First-principles data

Crystal  System  Theory  Remark  Result
cleavage of the Si–Cl bond in Si(OH)3-Cl by aqueous HF  3 further explicit waters, etchant at 1 mol/L, direct path with no adduct  LC-ωPBE-D3(BJ)/SMD//B3LYP-D4  this method missed its lab check  ΔG‡ at 25 °C (maximum rise in G from the reactants or any prior minimum) 49.9 kJ/mol; log10 of the Eyring rate constant per bond (s⁻¹) at 25 °C and 1 M etchant 4.1
aqueous cleavage of the Al-O bond of [Al(OH)3-OSi(OH)3]⁻ (a cluster model of a silicate of Al) by water  3 further explicit waters, in pure water, hydrolysis  PBE0-D3(BJ)/SMD//B3LYP-D4  this method missed its lab check; the metal has fewer neighbors than in many solids, so may react far more easily than its film; the metal may hold too few waters; ωB97M-V's barriers on metals are below measured ones; forms with a further bridge, which can be much lower, were left out  ΔG‡ at 25 °C (maximum rise in G from the reactants or any prior minimum) 66.7 kJ/mol; log10 of the per-bond transition state theory rate in s⁻¹ at 25 °C in pure H2O 1.1
Si–O bond cleavage in the borosilicate glass cluster model Si(OH)3–OB(OH)3⁻ by aqueous OH⁻  3 further explicit waters, etchant at 1 mol/L, an alternative to the lowest path found, associative path  r2SCAN-D4/SMD//B3LYP-D4  this method missed its lab check; continuum solvation is poor at so high a charge  ΔG‡ at 25 °C (maximum rise in G from the reactants or any prior minimum) 67.5 kJ/mol
the aqueous cleavage of the Si-H bond of Si(SiH3)(CH3)(OH)-H (a cluster model of silicon with carbon) by water  3 further explicit waters, in pure water, an alternative to the lowest path found, associative path  PBE0-D3(BJ)/SMD//B3LYP-D4  this method missed its lab check  ΔG‡ at 25 °C (maximum rise in G from the reactants or any prior minimum) 111.9 kJ/mol
Si–Si bond rupture in aqueous medium with F⁻ as the etching species (silicon represented by the cluster SiH(OH)2–SiH3)  3 further explicit waters, etchant at 1 mol/L, an alternative to the lowest path found, associative path  r2SCAN-D4/SMD//B3LYP-D4  this method missed its lab check  ΔG‡ at 25 °C (maximum rise in G from the reactants or any prior minimum) 41.3 kJ/mol
Ge-H bond scission by H3PO4 in GeH(GeH3)2-H (a Ge model cluster) in water  3 further explicit waters, etchant at 1 mol/L, direct path with no adduct  ωB97M-V/C-PCM//B3LYP-D4  this method missed its lab check; ωB97M-V's barriers for Ge and SiGe are far above those from measured etch rates  ΔG‡ at 25 °C (maximum rise in G from the reactants or any prior minimum) 161.2 kJ/mol; log10 of the Eyring rate constant per bond (s⁻¹) at 25 °C and 1 M etchant -15.4
aqueous cleavage of the Si-O bond of Si(OH)3-OAs(OH)2 (a cluster model of arsenic-doped oxide) by water (helped by H3PO4)  3 further explicit waters, etchant at 1 mol/L, associative path  ωB97M-V/C-PCM//B3LYP-D4  this method missed its lab check  ΔG‡ at 25 °C (maximum rise in G from the reactants or any prior minimum) 82.2 kJ/mol; log10 of the Eyring rate constant per bond (s⁻¹) at 25 °C and 1 M etchant -1.6
the aqueous cleavage of the Si-P bond of SiH2(OH)-PH2 (a cluster model of phosphorus-doped silicon) by HF  3 further explicit waters, etchant at 1 mol/L, an alternative to the lowest path found, associative path  ωB97M-V/C-PCM//B3LYP-D4  this method missed its lab check  ΔG‡ at 25 °C (maximum rise in G from the reactants or any prior minimum) 69.1 kJ/mol
oxidation by aqueous HOCl of the Si–Si bond in silicon modeled as a Si(SiH3)2(OH)–SiH3 cluster  3 further explicit waters, etchant at 1 mol/L, an alternative to the lowest path found, multistep oxidation  ωB97M-V/SMD//B3LYP-D4  this method missed its lab check  ΔG‡ at 25 °C (maximum rise in G from the reactants or any prior minimum) 82.8 kJ/mol
F⁻-induced Ge–H bond scission in the SiGe model cluster GeH(SiH3)2–H in water  3 further explicit waters, etchant at 1 mol/L, an alternative to the lowest path found, direct path with no adduct  PBE0-D3(BJ)/SMD//B3LYP-D4  this method missed its lab check; ωB97M-V's barriers for Ge and SiGe are far above those from measured etch rates  ΔG‡ at 25 °C (maximum rise in G from the reactants or any prior minimum) 185.7 kJ/mol
aqueous cleavage of the Si-C bond of Si(OH)3-CH2OH (a cluster model of a low-k film, as made or after a plasma) by OH⁻  3 further explicit waters, etchant at 1 mol/L, associative path  PBE0-D3(BJ)/SMD//B3LYP-D4  this method missed its lab check  ΔG‡ at 25 °C (maximum rise in G from the reactants or any prior minimum) 120.1 kJ/mol; log10 of the Eyring rate constant per bond (s⁻¹) at 25 °C and 1 M etchant -8.2
Ge-H cleavage by HF2⁻(aq) in GeF3-H  3 further explicit waters, etchant at 1 mol/L, associative path  r2SCAN-D4/SMD//B3LYP-D4  this method missed its lab check; ωB97M-V's barriers for Ge and SiGe are far above those from measured etch rates  ΔG‡ at 25 °C (maximum rise in G from the reactants or any prior minimum) 45.1 kJ/mol; log10 of the Eyring rate constant per bond (s⁻¹) at 25 °C and 1 M etchant 4.9
the aqueous cleavage of the Si-H bond of Si(SiH3)(NH2)(OH)-H (a cluster model of silicon with nitrogen) by OH⁻  3 further explicit waters, etchant at 1 mol/L, associative path  ωB97M-V/C-PCM//B3LYP-D4  this method missed its lab check  ΔG‡ at 25 °C (maximum rise in G from the reactants or any prior minimum) 42.4 kJ/mol; log10 of the Eyring rate constant per bond (s⁻¹) at 25 °C and 1 M etchant 5.4
aqueous oxidation of the Si-H bond of Si(SiH3)(PH2)(OH)-H (a cluster model of silicon with phosphorus) by H2O2  3 further explicit waters, etchant at 1 mol/L, an alternative to the lowest path found, multistep oxidation  PBE0-D3(BJ)/SMD//B3LYP-D4  this method missed its lab check  ΔG‡ at 25 °C (maximum rise in G from the reactants or any prior minimum) 107.8 kJ/mol
aqueous cleavage of the Ge-F bond of [GeF5-F]²⁻ by acid hydrolysis with H3O⁺  3 further explicit waters, etchant at 1 mol/L, dissociative path  ωB97M-V/SMD//B3LYP-D4  this method missed its lab check  ΔG‡ at 25 °C (maximum rise in G from the reactants or any prior minimum) 67.3 kJ/mol; log10 of the Eyring rate constant per bond (s⁻¹) at 25 °C and 1 M etchant 1.0; base-10 logarithm of the second-order rate constant per bond in L/(mol·s) from the Eyring equation at 25 °C and infinite dilution 1.0
the aqueous cleavage of the P-O bond of PO(OH)2-OSi(OH)3 (a cluster model of phosphosilicate glass) by water  3 further explicit waters, in pure water, a second alternative to the lowest path found, dissociative path  r2SCAN-D4/SMD//B3LYP-D4  this method missed its lab check; rough, as a constrained structure stands in for a saddle  ΔG‡ at 25 °C (maximum rise in G from the reactants or any prior minimum) 149.5 kJ/mol